Compound & Space group & Case & Theory & Remark & Result \\
\hline
Ta$_2$PtS$_6$ & No. 12 & - & HSE06+D3(BJ) & - & near-Fermi-level density of states (DOS, window half-width ≈ 0.4 eV) 0.055 states/eV per atom \\
YIrSi3 & I4mm & Ga substituting for Si (5-fold site), 1 in 15 & DFT (r2SCAN) & - & near-Fermi-level density of states (DOS, window half-width ≈ 0.4 eV) 0.260 states/eV per atom \\
CoZr$_2$Ge$_2$ & No. 12 & $\mathrm{Hf_{Zr}}$ (15-fold site), 8.33% Hf & HISS & - & near-Fermi-level density of states (DOS, window half-width ≈ 0.4 eV) 0.377 states/eV per atom \\
RuV$_2$ & No. 139 & $\mathrm{Fe_{Ru}}$, 1 in 9 & DFT (r2SCAN) & - & near-Fermi-level density of states (DOS, window half-width ≈ 0.4 eV) 0.786 states/eV per atom \\
NbSi$_4$C$_5$ & No. 156 & $\mathrm{Bi_{Nb}}$, 1 in 7 & GAM & - & near-Fermi-level density of states (DOS, window half-width ≈ 0.4 eV) 0.196 states/eV per atom \\
Ga$_3$Co$_4$Mg & No. 166 & $\mathrm{Ge_{Ga}}$ (8-fold site), 1 in 12 & DFT (PBEsol) & - & near-Fermi-level density of states (DOS, window half-width ≈ 0.4 eV) 0.496 states/eV per atom \\
Bi$_4$BaO$_6$Cl$_2$ & No. 139 & $\mathrm{S_{Cl}}$, 1 in 4 & HSE06+D3(BJ) & - & near-Fermi-level density of states (DOS, window half-width ≈ 0.4 eV) 0.290 states/eV per atom \\
Cu$_4$AgCa & No. 216 & $\mathrm{Na_{Ca}}$, 1 in 4 & DFT (r2SCAN) & - & near-Fermi-level density of states (DOS, window half-width ≈ 0.4 eV) 0.335 states/eV per atom \\
Zn$_5$MgNi$_4$Sr$_2$ & No. 65 & - & r2SCAN-L & - & near-Fermi-level density of states (DOS, window half-width ≈ 0.4 eV) 0.515 states/eV per atom; energy of mixing ΔE$_{mix}$ (reference states: SrNi$_2$Zn$_3$ and SrNi$_2$Mg$_3$, both in space group P6/mmm) -1.356 meV per atom \\
ScTi3 & Pmmn & - & DFT (PBEsol) & - & near-Fermi-level density of states (DOS, window half-width ≈ 0.4 eV) 1.248 states/eV per atom \\
Al$_2$Au$_4$ScMg & No. 166 & $\mathrm{V_{Au}}$[0] (next to 4 Al, 6 Au, 1 Mg and 3 Sc), 32-atom cell & optB88-vdW & - & near-Fermi-level density of states (DOS, window half-width ≈ 0.4 eV) 0.378 states/eV per atom \\
HgPb$_3$Sn$_2$Se$_6$ & No. 12 & - & vdW-DF-C09 & - & near-Fermi-level density of states (DOS, window half-width ≈ 0.4 eV) 0.120 states/eV per atom \\
U$_3$Si$_2$C$_2$ & No. 139 & $\mathrm{H_{i}}$[0], 35-atom cell & DFT (PBEsol) & - & near-Fermi-level density of states (DOS, window half-width ≈ 0.4 eV) 1.473 states/eV per atom; spin polarization near the Fermi level 43.25 %; total magnetic moment per cell 20.12 μB; max. atomic spin moment m$_s$ 1.234 μB \\
Sc$_{10}$Ge$_4$N$_3$ & No. 139 & $\mathrm{V_{N}}$[0] (site 2 of 2), 34-atom cell & r2SCAN+D3(BJ) & - & near-Fermi-level density of states (DOS, window half-width ≈ 0.4 eV) 0.651 states/eV per atom \\
Ni$_7$PdGe$_4$ & No. 6 & $\mathrm{Cu_{Ni}}$ (site 2 of 7), 1 in 14 & hybrid DFT (HSE06) & - & near-Fermi-level density of states (DOS, window half-width ≈ 0.4 eV) 0.282 states/eV per atom \\
VNb$_2$Ta$_4$C$_7$ & No. 160 & - & DFT (r2SCAN) & - & near-Fermi-level density of states (DOS, window half-width ≈ 0.4 eV) 0.362 states/eV per atom \\
Zn$_2$TiMg & No. 123 & - & DFT (r2SCAN) & - & near-Fermi-level density of states (DOS, window half-width ≈ 0.4 eV) 0.527 states/eV per atom \\
BaY2S3 & P-3m1 & Sc substituting for Y, 1 in 8 & r2SCAN+SOC & - & near-Fermi-level density of states (DOS, window half-width ≈ 0.4 eV) 0.389 states/eV per atom \\
PtRh$_2$Mg & No. 123 & - & hybrid DFT (HSE06) & - & near-Fermi-level density of states (DOS, window half-width ≈ 0.4 eV) 0.477 states/eV per atom \\
HfCoAl5 & P4/mmm & neutral Hf-on-Al antisite (12-fold site), 28-atom cell & mBEEF & - & near-Fermi-level density of states (DOS, window half-width ≈ 0.4 eV) 0.376 states/eV per atom \\
Zn$_4$Cu$_8$Ca & No. 12 & - & DFT (r2SCAN) & - & near-Fermi-level density of states (DOS, window half-width ≈ 0.4 eV) 0.338 states/eV per atom \\
Ti$_6$O & No. 12 & $\mathrm{Pb_{Ti}}$, 1 in 24 & DFT (PBEsol) & - & near-Fermi-level density of states (DOS, window half-width ≈ 0.4 eV) 0.953 states/eV per atom \\
Al$_2$Pd & No. 225 & - & optB88-vdW & doubtful & near-Fermi-level density of states (DOS, window half-width ≈ 0.4 eV) 0.339 states/eV per atom \\
Ti$_2$Hf$_4$SiGe$_3$ & No. 8 & - & DFT (r2SCAN) & - & near-Fermi-level density of states (DOS, window half-width ≈ 0.4 eV) 0.587 states/eV per atom; energy of mixing ΔE$_{mix}$ (reference states: Hf$_2$TiSi$_2$ and Hf$_2$TiGe$_2$, both in space group C2/m) -12.82 meV per atom \\
RuCrTa$_2$ & No. 225 & $\mathrm{Ru_{Ta}}$[0], 32-atom cell & DFT-LDA & - & near-Fermi-level density of states (DOS, window half-width ≈ 0.4 eV) 0.607 states/eV per atom \\
Al$_9$YCa$_2$ & No. 166 & $\mathrm{V_{Al}}$[0] (site 1 of 3), 48-atom cell & DFT (r2SCAN) & - & near-Fermi-level density of states (DOS, window half-width ≈ 0.4 eV) 0.401 states/eV per atom \\
Mg$_4$CaBa$_5$ & No. 123 & $\mathrm{In_{Mg}}$ (site 2 of 2), 1 in 16 & DFT (r2SCAN) & - & near-Fermi-level density of states (DOS, window half-width ≈ 0.4 eV) 0.997 states/eV per atom \\
Ni$_6$PtFe$_7$ & No. 123 & $\mathrm{Co_{Fe}}$ (site 1 of 4), 7.14% Co & DFT (r2SCAN) & - & near-Fermi-level density of states (DOS, window half-width ≈ 0.4 eV) 0.604 states/eV per atom; spin polarization near the Fermi level -54.98 %; total magnetic moment per cell 47.48 μB; max. atomic spin moment m$_s$ 3.062 μB \\
Zn$_3$MgCa$_2$ & No. 166 & $\mathrm{Ca_{i}}$[0], 24-atom cell & hybrid DFT (HSE06) & - & near-Fermi-level density of states (DOS, window half-width ≈ 0.4 eV) 0.416 states/eV per atom \\
Cu3Sn & P63/mmc & - & AM05 & - & near-Fermi-level density of states (DOS, window half-width ≈ 0.4 eV) 0.279 states/eV per atom \\
A15 PdV$_3$ & - & - & HISS & - & near-Fermi-level density of states (DOS, window half-width ≈ 0.4 eV) 0.700 states/eV per atom \\
Fe$_2$RuOsP$_4$ & No. 6 & - & DFT (r2SCAN) & - & near-Fermi-level density of states (DOS, window half-width ≈ 0.4 eV) 0.322 states/eV per atom; spin polarization near the Fermi level -16.80 %; shear modulus (VRH average) 126.0 GPa; Hill Young's modulus E$_H$ 317.4 GPa; max. atomic spin moment m$_s$ 0.476 μB; energy of mixing ΔE$_{mix}$ (reference states: RuFeP$_2$ and OsFeP$_2$, both in space group Pmc21) -3.701 meV per atom \\